Computed values

MgZn2Se3 (P3m1) by GGA-PBE -> elastic constant C13 31.09 GPa, elastic constant C33 95.56 GPa, elastic constant C44 18.29 GPa
ScSbO4 (P-4m2) by revTPSS -> theoretical smallest direct gap 0.490 eV
ordered W0.25Mo0.75S2 (P-6m2), (0001) plane strained biaxially by +0.5% by optB88-vdW -> hole mass (harmonic mean over directions) 0.702 m_e
TaWMoN3 (R3), +1.5% biaxial strain in the (0001) plane by GGA-PBE -> theoretical band gap 0.0 eV
CaFe2P2 (I4/mmm) by GGA-PBEsol -> density of states within about 0.2 eV of the Fermi level 0.408 states/eV per atom, Drude plasma energy (mean over directions) 3.579 eV, Drude plasma energy (in the basal plane) 3.255 eV, Drude plasma energy (along c) 4.150 eV, resistivity times mean free path, ρλ (mean over directions) 16.69 10⁻¹⁶ Ω m², resistivity times mean free path, ρλ (in the basal plane) 19.65 10⁻¹⁶ Ω m²
BaSrZrNbO6 (P4mm), (100) plane strained biaxially by -1.2% by PET-OMAD-S (machine-learned potential) -> volume 14 Å³/atom
zinc-blende HgSe (F-43m), +2.4% biaxial strain in the (111) plane, other dimensions held by GGA-PBE -> energy relative to the unstrained cell 10.25 meV/atom, mean in-plane stress, positive in tension 2.115 GPa
Re2CoGa (Fm-3m), on the lattice of Fe2CoGa by GGA-PBEsol -> mean distance to the nearest neighbour 2.452 Å, mean distance from the Re site to its 8 nearest neighbours 2.452 Å
ordered Hf0.8Zr0.2S0.4Se1.6 (P-3m1), external pressure of 1.5 GPa by PET-OMAD-S+D3(BJ) (machine-learned potential) -> volume 21 Å³/atom
Co4CrSbO8 (C2/m) by PBE+U -> largest spin moment on one atom 2.920 μB
RuPdGe (P4/nmm) by GGA-PBE -> lattice constant a 3.852 Å, lattice constant c 6.327 Å, density 9.908 g/cm³, mean distance to the nearest neighbour 2.479 Å, shortest distance from Ge to its first shell of neighbours 2.461 Å, longest distance from Ge to its first shell of neighbours 2.796 Å
BiSbSe3 (Cc) by WC (remark: without LO-TO splitting) -> top optical phonon 186 cm-1